First-principles data

* C12H36Cl12O6S6Tc3 [P-1]: r2SCAN+rVV10 computed band gap 1.92 eV
* Nb4P5 (niobium phosphide) [I4/m, tetragonal]: GAM density of states within about 0.2 eV of the Fermi level 0.493 states/eV per atom
* intermetallic Hf8NiPd [P4/mmm, tetragonal], +2% [110] uniaxial strain, lateral dimensions fixed: PBEsol computed band gap 0.00 eV
* Re2TiS4Se2 [P3m1, trigonal], P = 2 GPa: r2SCAN+D3(BJ) density of states within about 0.2 eV of the Fermi level 0.571 states/eV per atom
* TiZrVS6 (titanium zirconium vanadium sulfide) [P3m1, trigonal]: LDA magnetic moment 0.11 μB per atom
* TiNb2Si2 (titanium niobium silicide) [P4/mbm, tetragonal], (001) in-plane biaxial strain of -1.5%: PET-OMat-S (machine-learned potential) volume 15.5 Å³ per atom
* PdLi8 [I4/mmm]: MACE-MPA-0 (machine-learned potential) formation energy -0.13 eV per atom
* W8SiC3 [R-3m, rhombohedral]: r2SCAN formation energy 0.33 eV per atom
* CdRb2GeSe4 [I-4, tetragonal], I-4 configuration, 33% heteroatomic pairs: r2SCAN formation energy -0.84 eV per atom
* Cs2AlGaC4O12 [P-1], -1% uniaxial strain along [100]: RS-DDH onset of strong absorption (10 per μm) 8.924 eV, reflectance at 589 nm 4.689 %, refractive index at 589 nm 1.553, extinction coefficient at 589 nm 0.000, refractive index at 193 nm 1.657, extinction coefficient at 193 nm 0.000
* Hf2MnCo3 [R-3m], -0.5% biaxial strain in the (0001) plane: PBEsol (remark: doubtful) magnetocrystalline anisotropy (positive for an easy axis) -0.248 meV/atom, magnetocrystalline anisotropy per volume (positive for an easy axis) -3.039 MJ/m³
* TiTeSe [P-3m1, trigonal]: rev-vdW-DF2 density of states within about 0.4 eV of the Fermi level 0.501 states/eV per atom
* C10H22Cl4Se2Sn [C2/c, monoclinic], P = 2 GPa: HSE06+D3 computed smallest direct gap 4.018 eV
* GeCoSi [Pnma, orthorhombic]: PBEsol density of states within about 0.4 eV of the Fermi level 0.498 states/eV per atom
* Pd6PtGe4 (palladium platinum germanide) [P3m1, trigonal]: PBEsol density 10.58 g/cm³, mean distance to the nearest neighbour 2.489 Å, lattice constant a 4.047 Å, lattice constant c 12.44 Å, mean distance from the Pd site to its first shell of neighbours 2.836 Å
* intermetallic TiNb3Co7Pt [R3m, rhombohedral]: PET-OMat-S (machine-learned potential) formation energy -0.24 eV per atom